DFT results

With DFT-r2SCAN, we obtain for brownmillerite Ba₂In₂O₅ a hole mass (along c) of 0.43 m_e and a hole mass (along b) of 0.59 m_e.
Calculations on intermetallic La₂Zn₅Al [#63] with DFT-r2SCAN yield a unscreened plasma energy of free electrons of 2.75 eV, a least unscreened plasma energy over polarisations of 2.45 eV, a lowest plasmon of 12.45 eV, a plasmonic quality −ε1/ε2 at 633 nm of 0.11, a sunlight absorbed by an opaque piece of 39 % and a daylight through a 10 nm film of 22 %.
With r2SCAN+rVV10, we obtain for C₃₂H₂₂Cl₂N₂O₄Pd [#2] a mean electron mass of 3.80 m_e.
With DFT-r2SCAN, we obtain for the yttrium scandium copper germanide YScCu₂Ge₂ [#164] a resistivity times mean free path along worst axis of 52.4 ×10⁻¹⁶ Ω m².
With DFT-r2SCAN, we obtain for intermetallic Sr₈Pd₅Au [#82] (remark: metallic, and in good metals electrons carry most of the heat) a bulk over shear modulus of 2.45, a longitudinal sound speed of 3.05 km/s, a transverse sound speed of 1.57 km/s, a mean sound speed of 1.76 km/s, a Debye temperature of 169 K and a minimum lattice thermal conductivity of 0.36 W/(m K).
With DFT-r2SCAN, we obtain for intermetallic Au₃Sn₄ [#12] a mean Bader basin volume (Au) of 24.6 Å³ and a mean Bader basin volume (Sn) of 23.5 Å³.
With r2SCAN+rVV10, we obtain for the potassium praseodymium neodymium selenide K₂PrNdSe₄ [#10] a mean Bader charge (K) of 0.80 e, a mean Bader charge (Pr) of 1.90 e, a mean Bader charge (Nd) of 1.89 e and a mean Bader charge (Se) of -1.35 e.
With DFT-r2SCAN, we obtain for ordered NiGa₀.₇₅Al₀.₂₅ [#123] a plasma frequency of 7.03 eV, a rms Fermi velocity of 7.49 ×10⁵ m/s, a resistivity times mean free path of 7.57 ×10⁻¹⁶ Ω m², a lowest plasma frequency of 6.76 eV, a highest plasma frequency of 7.17 eV and a resistivity times mean free path along best axis of 7.31 ×10⁻¹⁶ Ω m².
With r2SCAN+U, we obtain for K₂VCl₄F₂ [#12] a mean electron mass of 20.00 m_e.
With r2SCAN+rVV10 shifted to the HSE06 gap, we obtain for C₁₄H₁₆CuN₈O₁₀ [#2] a refractive index at 589 nm (at 24° from b) of 1.52, a refractive index at 589 nm (at 41° from a) of 1.77 and a refractive index at 589 nm (at 36° from c) of 1.80.
Calculations on SnHPO₄ [#14] with r2SCAN+rVV10 yield an energy of formation of -1.91 eV/atom.
With r2SCAN+rVV10, we obtain for the titanium tantalum sulfide TiTaS₄ [#12] a wavelength (dip in reflectance) of 390 nm and a reflectance (dip in reflectance) of 20 %.
Calculations on ordered ZnTe₀.₅Se₀.₅ [#122] with r2SCAN+rVV10 yield an electrons per atom (filled shells, Zn 3d) of 10, a band centre from the valence band top (filled shells, Zn 3d) of -6.74 eV, an electrons per atom (filled shells, Te 5s) of 1.9, a band centre from the valence band top (filled shells, Te 5s) of -11.06 eV, an electrons per atom (filled shells, Te 5p) of 5.1 and a band centre from the valence band top (filled shells, Te 5p) of -2.27 eV.
Calculations on intermetallic Ni₂CuZn₃ [#123] with DFT-r2SCAN yield a plasma frequency of 6.51 eV, a rms Fermi velocity of 7.54 ×10⁵ m/s, a resistivity times mean free path of 9.43 ×10⁻¹⁶ Ω m², a lowest plasma frequency of 5.99 eV, a highest plasma frequency of 7.44 eV and a resistivity times mean free path along best axis of 8.31 ×10⁻¹⁶ Ω m².
Calculations on CaICl [C2/m] with r2SCAN+rVV10 yield a hole density of states mass of 4.7 m_e, an effective density of valence states at 300 K of 2.6e+20 per cm³ and a distance to the next valence band of 0.01 eV.
Calculations on the cobalt zirconium germanide Co₂ZrGe [#225] with DFT-r2SCAN yield a wavelength (dip in reflectance) of 460 nm and a reflectance (dip in reflectance) of 47 %.
With r2SCAN+rVV10 shifted to the HSE06 gap, we obtain for NaAc2TaS6 [R-3] a calculated onset above band gap of 0.25 eV, an onset of direct absorption at 10 per μm of 2.29 eV, a direct absorption at 589 nm of 0.80 per μm and an efficiency of an ideal solar cell 0.5 μm thick by direct absorption of 19.0 %.
Calculations on the lanthanum ruthenium rhodium boride LaRuRh₂B [#123] with DFT-r2SCAN yield a nearest neighbours (Rh–B) of 2.12 Å, a nearest neighbours (Ru–B) of 2.14 Å and a nearest neighbours (La–Ru) of 3.00 Å.
With r2SCAN+U, we obtain for RaFeTeO6 [P312] an energy of formation of -1.79 eV/atom.
With DFT-r2SCAN, we obtain for intermetallic Ti₃VPt₁₂ [#123] a magnetisation of 0.090 T and a spin polarisation at Fermi level of 35 %.
Calculations on intermetallic Ti₂Ni₄Zn₃ [#12] with DFT-r2SCAN yield a mean Bader charge (Ti) of 1.38 e, a mean Bader charge (Ni) of -0.63 e and a mean Bader charge (Zn) of -0.08 e.
With DFT-r2SCAN, we obtain for TiVAu [P4/nmm] an electrons per atom (filled shells, Ti 3d) of 2.9, a band centre from the Fermi level (filled shells, Ti 3d) of -1.80 eV, an electrons per atom (filled shells, V 3d) of 3.9, a band centre from the Fermi level (filled shells, V 3d) of -1.52 eV, an electrons per atom (filled shells, Au 5d) of 9.6 and a band centre from the Fermi level (filled shells, Au 5d) of -5.20 eV.
With DFT-r2SCAN, we obtain for BaCrCoP2 [I-4m2] a volume of 19.3 Å³/atom.
With DFT-r2SCAN, we obtain for intermetallic CaZn₂GaAl [#44] a states at the Fermi level of 0.35 per eV per atom.
Calculations on C₁₄H₁₃N₅O₂S [#2] with r2SCAN + SOC yield a valence spin splitting of 0.00 meV, a valence spin splitting coefficient α of 0.00 eV Å, a conduction spin splitting of 0.00 meV and a conduction spin splitting coefficient α of 0.00 eV Å.
With DFT-r2SCAN, we obtain for intermetallic Ba₃Sr₂Pd₂ [#12] a field gradient Vzz (Sr) of 3.99 ×10²¹ V/m², a field gradient's asymmetry (Sr) of 0.10, a quadrupole coupling size (Sr) of 29.4 MHz, a highest NQR line (Sr) of 4.89 MHz, a field gradient Vzz (Pd) of -3.04 ×10²¹ V/m² and a field gradient's asymmetry (Pd) of 0.75.
Calculations on the lithium copper neptunium oxide LiCuNpO₄ [#74] with r2SCAN+U yield a magnetisation of 0.13 T and a spin polarisation at Fermi level of 93 %.
Calculations on full-Heusler Ni₂MnGe with DFT-r2SCAN yield a mean Bader basin volume (Ni) of 11.8 Å³, a mean Bader basin volume (Mn) of 10.2 Å³ and a mean Bader basin volume (Ge) of 14.1 Å³.
Calculations on C₁₀H₄Cl₂N₂S [#2] with r2SCAN+rVV10 yield an elastic constant (C24) of -1.6 GPa, an elastic constant (C25) of -1.1 GPa, an elastic constant (C26) of -0.4 GPa, an elastic constant (C34) of 0.9 GPa, an elastic constant (C35) of -2.3 GPa and an elastic constant (C36) of 0.3 GPa.
Calculations on the calcium silver germanide Ca₅Ag₄Ge [#123] with DFT-r2SCAN yield a shear modulus of 19.9 GPa, a Young's modulus of 51.5 GPa, a Poisson ratio of 0.30, a density of 4.73 g/cm³, a hydrostatic bulk modulus of 42.0 GPa and a universal anisotropy index of 0.28.
With r2SCAN shifted to the HSE06 gap, we obtain for the silver magnesium mercury chloride Ag₂MgHgCl₆ [#146] a calculated onset above band gap of 0.50 eV, an onset of direct absorption at 10 per μm of 3.58 eV, a direct absorption at 589 nm of 0.00 per μm and an efficiency of an ideal solar cell 0.5 μm thick by direct absorption of 3.5 %.
With r2SCAN+U+rVV10, we obtain for the copper manganese bromide Cu₅MnBr₁₂ [#12] a hole density of states mass of 6.6 m_e, an effective density of valence states at 300 K of 4.3e+20 per cm³ and a distance to the next valence band of its spin of 0.01 eV.